Calculated properties

Q: What does r2SCAN+rVV10 give for SiCl4 (space group I-43m, No. 217) (under 1 GPa)?
A: The calculated lowest direct bandgap is 6.407 eV.

Q: What does GW (G₀W₀@HSE06) give for PbBr4 (space group C2/c, No. 15) (under 8 GPa)?
A: The calculated band gap is 2.3 eV.

Task: estimate the r²SCAN result for Ga3In2Mg3 (space group Immm, No. 71).
Answer: mean atomic volume 20 Å^3/atom

Q: What does r2SCAN+D3(BJ) give for OF2 (space group P4_2/mnm, No. 136) (remark: doubtful)?
A: The density is 2.307 g/cm^3 and the a-axis length is 5.602 angstrom.

Q: What does SCAN+rVV10 give for OsF6 (space group R-3, No. 148)?
A: The density of states N(E) averaged over approximately EF ± 0.2 eV is 0.726 states/eV per atom, the spin polarization P close to the Fermi level is 100 % and the highest spin moment of any atom is 1.450 μ_B.

Task: estimate the HSE06 result for FeNiAl2 (space group P4/mmm).
Answer: mean atomic volume 12 Å^3/atom

Task: estimate the PBEsol result for KHg4Bi3 (space group P4/mmm).
Answer: mean atomic volume 32 Å^3/atom

Task: estimate the Stillinger-Weber (force field) result for ordered Hg0.4Cd0.6Te (space group R3m, No. 160) (+2% equibiaxial strain in (11-20), other strain components zero).
Answer: strain energy per atom 8.039 meV/atom and average in-plane stress (σxx + σyy)/2 (tensile > 0) 1.837 GPa